Calculated properties

Hf-site La in HfO2 (hafnium oxide) in Pca2_1 (charge 0, spin 1/2, about C1 symmetry, nucleus: O with 3 Hf at 2.11 to 2.24 Å and 1 La at 2.43 Å, 4.66 Å from the atom with the most spin) was studied in HSE (remark: a lower, rearranged state exists; the electron may be partly the host's own), where its smallest-magnitude principal value of the ¹⁷O hyperfine tensor equals -0.79 MHz, its principal component of A(¹⁷O) with the second-largest magnitude equals -0.80 MHz, its principal component of A(¹⁷O) with the largest absolute value equals -9.72 MHz and its core-polarization contribution to the ¹⁷O isotropic hyperfine coupling constant equals 2.50 MHz.

Within HISS, H interstitial adjacent to the In-terminated InAs(001)/Al2O3 interface (0.9 Å into the amorphous Al2O3 from interface 2, the lower cation-terminated (001) face of InAs against Al2O3, bonded to 1 O at charge +1, bonded to 1 Al at charge -1, Fermi level at the VBM of InAs, against H2 molecules) (remark: one site in one model; includes a wider rearrangement of the stack; not converged with the cell's size; not checked against measurements) is found to have a formation energy (q = +1) of -1.74 eV.

A surface O atom (bonded to H and 2 La, and to Hf of the adsorbate; level with the adsorbate-free surface's top heavy atom) beside the adsorbed product of the step O-Hf(NMe2)3* + H2O → O-Hf(NMe2)2(OH)* + HNMe2 (earlier: Hf(NMe2)4 binds at O-H and loses NMe2 as HNMe2) on hydroxylated hexagonal La2O3(0001) (10.0 OH/nm²) (0.83 nm⁻² coverage) was studied in PBEsol ΔSCF on r²SCAN+rVV10 geometries (remark: its lab check passed, but had no case like this; one of several forms of this termination; the surface is metastable, as it has a lower form; the product may have lower forms; a little less sure, as it converged slowly), where its O 1s core ionization energy (relative to the vacuum level of the surface with no adsorbate, calibrated using one experimental peak) equals 534.80 eV.

Within r²SCAN, a Ga atom (neighbours O at 1.83, 1.88 and 1.88 Å; H at 1.63 Å; nearest metal Ga at 3.14 Å; 1.63 Å from the defect) at an O vacancy holding two H (charge 0; as two H on metals; the missing O was bonded to 2 In and 1 Ga; nearest metals In at 1.8 Å, Ga at 2.0 Å, In at 2.9 Å, Zn at 3.1 Å and In at 3.3 Å) in amorphous In-Ga-Zn oxide (In:Ga:Zn = 3:1:1) (remark: such values missed their lab check; a learned potential made the glass; includes a lasting rearrangement of the glass) is found to have a quadrupole interaction constant C_Q of the ⁷¹Ga nucleus of 8.0 MHz and an asymmetry η_Q of the quadrupole coupling tensor of 0.85.